Compound & Case & Theory & Remark & Result \\
\hline
a-InGaZnO$_{4}$ (low density, 5.53 g/cc) & Ga atom (neighbours O at 1.84, 1.86 and 1.89 Å; H at 1.65 Å; nearest metal Zn at 2.86 Å; 1.65 Å from the defect) at an O vacancy holding two H (charge 0; as two H on metals; the missing O was bonded to 1 In and 2 Ga; nearest metals Ga at 1.6 Å, In at 2.2 Å, Ga at 2.5 Å, Zn at 2.9 Å and Ga at 3.6 Å) & r²SCAN ΔSCF & not checked against measurements; a learned potential made the glass & core-level Ga 2p binding-energy shift (relative to its element's mean in the defect-free film) -0.04 eV \\
beta-Ga$_{2}$O$_{3}$ & C$_{\mathrm{O}}$ defect, charge 0, on the O site with 3 Ga at 1.84 to 1.94 Å, atom: Ga with 5 O at 1.96 to 2.21 Å and 1 C at 1.97 Å, 2.0 Å from the defect & PBEsol ΔSCF on r²SCAN geometries & such values missed their lab check, which had only other elements & core-level Ga 2p binding-energy shift (relative to the same site in the perfect crystal) -0.46 eV; core-level Ga 2p binding-energy shift (relative to the mean over Ga's sites in the perfect crystal) -0.53 eV \\
amorphous In-Ga-Zn oxide (In:Ga:Zn = 1:3:2) & Ga atom (neighbours O at 1.81, 1.83, 1.89 and 1.91 Å; nearest metal In at 3.03 Å), defect-free, quenched sample 4 & HSE06 ΔSCF on r²SCAN geometries & not checked against measurements; a learned potential made the glass & core-level Ga 2p binding-energy shift (relative to its element's mean in the defect-free film) -0.02 eV \\